{"formula": "cubic perovskite potassium calcium fluoride", "xc": "r²SCAN", "shear modulus [GPa]": 28, "Young's modulus [GPa]": 72}
{"formula": "GaTiZn2", "sg": "P4/mmm, #123", "xc": "r²SCAN", "shear modulus [GPa]": 78, "Young's modulus [GPa]": 192}
{"formula": "Ge2IrLa2", "sg": "C2/m, #12", "xc": "r²SCAN", "shear modulus [GPa]": 31, "Young's modulus [GPa]": 83}
{"formula": "ErMnNi4", "sg": "F-43m, #216", "xc": "r²SCAN", "shear modulus [GPa]": 65, "Young's modulus [GPa]": 170}
{"formula": "Pd7Sb16Sm8Zr", "sg": "I-4m2, #119", "xc": "r²SCAN", "shear modulus [GPa]": 31, "Young's modulus [GPa]": 81}
{"formula": "alpha-lanthanum sulfide", "xc": "r2SCAN+rVV10", "shear modulus [GPa]": 37, "Young's modulus [GPa]": 95}
{"formula": "CN3Zr4", "sg": "Pm-3m, #221", "xc": "r²SCAN", "shear modulus [GPa]": 171, "Young's modulus [GPa]": 421}
{"formula": "Ni5Rh5Th2", "sg": "Pmmm, #47", "xc": "r²SCAN", "shear modulus [GPa]": 77, "Young's modulus [GPa]": 204}
{"formula": "beta-mercury sulfide", "xc": "r2SCAN+rVV10", "shear modulus [GPa]": 13, "Young's modulus [GPa]": 36}
{"formula": "NbMo", "sg": "Cmmm", "xc": "r²SCAN", "shear modulus [GPa]": 72, "Young's modulus [GPa]": 194}
{"formula": "BCuPt2", "sg": "Cmcm, #63", "xc": "r²SCAN", "shear modulus [GPa]": 63, "Young's modulus [GPa]": 172}
{"formula": "IrMg6", "sg": "Cmcm, #63", "xc": "PBEsol", "shear modulus [GPa]": 27, "Young's modulus [GPa]": 71}